DFT-PBEsol gives FeCo2NiB2 (Fmm2) (-2% biaxial strain in the (100) plane) a distance from B to its farthest first-shell neighbor of 2.127 Å and an ε⊥ (normal to the (100) plane) of 2.271 %.
optB88-vdW predicts that C2 Fe1 N2 S2 (P-1, #2) ((001) biaxial strain, ε∥ = +1.6%, ε⊥ = 0) has a net magnetization of 0.0 Bohr magnetons per atom.